Calculated properties

r²SCAN+rVV10 gives SiMe2(NMe2)2 adsorbed on hydroxylated monoclinic HfO2(-111), with 2.3 terminal OH, 2.3 bridging OH and 2.3 H2O per nm² (coverage 0.76 per nm², intact) a net Bader charge of the adsorbate of 0.07 e and an adsorbate-induced shift of the vacuum level of -0.54 eV.
rev-vdW-DF2 gives CH3CH(CH3)O adsorbed on Si-terminated C54-TiSi2(111) a net Bader charge of the adsorbate of -0.82 e, a work function shift on adsorption at 1 adsorbate per 1.36 nm² of -0.54 eV and an upper end of the adsorbate's harmonic vibrational spectrum of 3020 cm-1.
rev-vdW-DF2 gives cyclo[C(C)CCHCHCHCH] adsorbed on Mo(110) precovered with 10.7 O per nm² (1.12 nm² cell) (remark: the layer has a lower arrangement that the search missed) a net Bader charge of the adsorbate of -1.21 e, an adsorption-induced work function shift Δφ of -0.90 eV and an upper end of the adsorbate's harmonic vibrational spectrum of 3126 cm-1.
r²SCAN+rVV10 gives imidazole adsorbed on bare Cu(111) (coverage 1.14 per nm², intact) a net Bader charge of the adsorbate of 0.07 e and a ΔWF on adsorption of -2.14 eV.